- GeH4 on θ = 0.5 ML O (threefold hollows, 2×1) on W(110), coverage 0.88 per nm², reacted: split into GeH3 (on W) and H (on W), 1 Ge-H bond opened: r2SCAN+rVV10 (remark: not checked against measurements; other products may be lower) adsorption energy with surface reaction, referenced to the gas-phase molecule (exothermic negative) -1.70 eV
- the reaction Ru(acac)3* → Ru(CH3C(O)CHC(CH2)O)(acac)2* + H* on Ru(10-15) precovered with 10.6 B per nm², 1.69 nm² cell, acac: acetylacetonate: harmonic transition-state theory on RPBE//rev-vdW-DF2 (remark: the surface itself rearranges; the search may have missed a lower arrangement of the layer; may be too fast, as any rise to the separated fragments isn't counted) log10 of the probability of reaction per surface impingement from the gas at 300 °C -11.1
- substitutional sodium on an ruthenium site in a-Ru50Zr50, sample mean, one value per site: RPBE on r2SCAN geometries (remark: not checked against measurements; a learned potential made the glass; sites were chosen for an easy hop of the host's atom) impurity–vacancy binding energy with a neighboring V_Ru (positive values mean attraction) 0.36 eV
- amorphous In-Ga-Zn oxide (In:Ga:Zn = 1:3:2), In atom (neighbours O at 2.10, 2.11, 2.11, 2.15 and 2.21 Å; nearest metal Ga at 3.04 Å; 4.73 Å from the defect) at an O vacancy holding one H (charge 0; as H on metal; the missing O was bonded to 1 In and 2 Ga; nearest metals Ga at 1.7 Å, In at 2.2 Å, Ga at 2.8 Å, Ga at 2.8 Å and Ga at 3.3 Å): r²SCAN (remark: not checked against measurements; a learned potential made the glass; this method's Ga and In couplings were 30 to 70% too small in two measured radicals; the isotropic part lacks core polarization; this form is never the stable one in HSE06) ¹¹⁵In isotropic hyperfine coupling constant 70.3 MHz, smallest-magnitude principal value of the ¹¹⁵In hyperfine tensor 68.9 MHz, principal ¹¹⁵In hyperfine coupling constant of intermediate magnitude 69.4 MHz, ¹¹⁵In A-tensor principal value (largest by absolute value) 72.7 MHz
- GeO2 (amorphous), one Ar atom, at one cell's bottleneck, in a ring of 11 Ge and 11 O atoms, centred 1.79 Å from the nearest atom of the undisturbed glass, closest contact Ar to O 2.65 Å: r2SCAN+rVV10 (remark: a learned potential made the glass) hop length d over the migration barrier 3.3 Å, largest shift in position of a glass atom from before to after the hop 1.2 Å, barrier height of that single hop above the higher of its two minima, at coarser numerical settings 0.37 eV, migration energy Em for that individual jump from its deeper side, computed with coarser settings 1.29 eV
- wurtzite AlN (P63mc), C on N's site next to Ga on Al's site, in its lowest form at each charge: HSE (remark: not checked against measurements) CTL (+1/0) referenced to the valence band edge, cell volume changed hydrostatically by -1.5% 0.680 eV, CTL (+1/0) referenced to the valence band edge, cell volume changed hydrostatically by +1.5% 0.707 eV, (+1/0) charge transition level above the VBM at +2% biaxial strain in the (001) plane 0.502 eV, ε(+1/0) − E_VBM for the lowest-energy orientation under [100] uniaxial stress at -1% strain 0.768 eV, ε(+1/0) − E_VBM for the lowest-energy orientation under [100] uniaxial stress at +1% strain 0.685 eV
- (101) face of α-cristobalite (SiO2) bearing 4.9 single silanols (≡Si–OH) per square nanometre, reaction O-SiH2I* + H2O2 → O-SiHI(OH)* + H2O (oxidant's insertion; following O-H* + SiH2I2 → O-SiH2I* + HI; the grafted Si is bonded to one O of the surface), simulation box cross-sectional area: 1.63 nm2: transition-state theory on RPBE//r2SCAN+rVV10 (remark: not checked against measurements; a lower path may exist; other bonds change too) log_10 r for barrier crossing from the gas phase (r in s⁻¹ per unoccupied site, p = 1 Torr, T = 100 °C) -4.4, log_10 r for barrier crossing from the gas phase (r in s⁻¹ per unoccupied site, p = 1 Torr, T = 200 °C) -3.3, log_10 r for barrier crossing from the gas phase (r in s⁻¹ per unoccupied site, p = 1 Torr, T = 300 °C) -2.5, log_10 r for barrier crossing from the gas phase (r in s⁻¹ per unoccupied site, p = 1 Torr, T = 400 °C) -2.0, decadic logarithm of the unimolecular rate constant (s⁻¹) for reaction of the adsorbed complex at 100 °C 5.1
- the gas-phase ligand exchange Ir(cod)Cp + AlCl3 → Ir(cod)Cl + AlCpCl2, cod: 1,5-cyclooctadiene: r2SCAN-D4 on a saddle from the learned potential OrbMol-v2 (remark: not checked against measurements; DFT didn't confirm this saddle) saddle-point electronic energy relative to the reactant asymptote on the singlet PES (step 1 of 2) -6.9 kJ/mol
- SiH3SiHSiH3–H bond-breaking step Si3H8* → SiH3SiHSiH3* + H* on Ni-terminated δ-Ni2Si(100) (b < a < c) with 13.4 Si nm⁻² preadsorbed, slab area 1.05 × 10⁻¹⁴ cm² per cell: RPBE//rev-vdW-DF2 (remark: not checked against measurements; the surface itself rearranges) reaction energy with each species adsorbed separately -1.51 eV
- SiH2CH3 adsorbed on a Co/Si-terminated CoSi(100) slab already carrying 0.6 iPr-dad per nm², 1.56 nm² cell, iPr-dad: 1,4-diisopropyl-1,4-diazabutadiene: rev-vdW-DF2 (remark: this method missed its lab check on clean surfaces) ΔEf (vs. CH4(g), SiH4(g), H2(g)) -1.18 eV
- a-InZnO (In:Zn = 1:1), O atom (neighbours Zn at 1.97 Å (which has 4 O), In at 2.11 Å (5 O), In at 2.18 Å (6 O), In at 2.61 Å (4 O); 2.88 Å from the defect) at an O vacancy with one H 2.0 Å away (charge -1; as H on metal; the missing O was bonded to 1 In and 3 Zn; the metals nearest to the vacant site are In at 1.6 Å, Zn at 1.9 Å, Zn at 2.1 Å, Zn at 2.6 Å and Zn at 3.3 Å): HSE06 ΔSCF on r2SCAN geometries (remark: not checked against measurements; a learned potential made the glass; it may ionize in a larger cell; metals trap two of the electrons, and in HSE06 such forms are almost never as stable as charge +1; without the cell's charged background, about 0.2 eV higher per unit of positive charge) EB(O 1s) − ⟨EB(O 1s, defect-free film)⟩ -0.24 eV
- bare β-Mo2N(001), ordered monolayer of the amine C8H19N (R-NH2 → RNH2*, R = octyl), 3.69 molecules per nm², 2 per cell: rev-vdW-DF2 (remark: not checked against measurements; r2SCAN+rVV10's magnetism here may be an artefact; the uncoated surface has a lower, rebuilt form) ΔE_rxn per molecule (vs uncoated surface + gas, negative if favourable) -1.74 eV, area-normalized reaction energy with respect to the uncoated substrate and the vapor (negative values favorable) -6.4 eV/nm²
- cubic ZrN (Fm-3m), bromine in an interstitial position, lowest-energy site, kick-out configuration: Br on N site with the N atom ejected, Br coordinated by 4 N and 6 Zr, host N off lattice sites: r²SCAN (remark: rough, from a coarse k-mesh) Ω_rel 27.9 Å3
- hydroxyl-covered hexagonal La2O3(0001) bearing 10.0 OH groups per square nanometer, surface O atom (bonded to 3 La, and to Hf of the adsorbate; 0.7 Å below the adsorbate-free surface's top heavy atom) beside intact adsorbed HfCl4, adsorbate coverage of 0.83 per nm²: r2SCAN on r2SCAN+rVV10 geometries (remark: one of several forms of this termination; the surface is metastable, as it has a lower form; a bond of the surface opens; a little less sure, as it converged slowly) Bader charge of O with the core hole (hole charge included) -0.81 e
- a-GaZnO (Ga:Zn = 1:2), O atom (bonded to 1 Ga and 2 Zn; 2.85 Å from the defect) at interstitial H (charge -1; as H on metal; nearest metals Ga at 1.6 Å, Ga at 2.4 Å, Zn at 3.0 Å, Zn at 3.2 Å and Zn at 3.3 Å): LAK on r2SCAN geometries (remark: such values missed their lab check; a learned potential made the glass; usually not the lowest form at this charge; includes a lasting rearrangement of the glass; the sign means little, as η is near 1) ¹⁷O quadrupolar coupling constant C_Q -4.55 MHz
- molecule of O2 occupying an interstice in an amorphous oxide of In and Ga in the atomic ratio 1:5, mean of void-adjacent sites: DD-PBE0 (remark: a learned potential made the glass; not checked against measurements, and a related check on crystals missed) effective correlation energy U 0.39 eV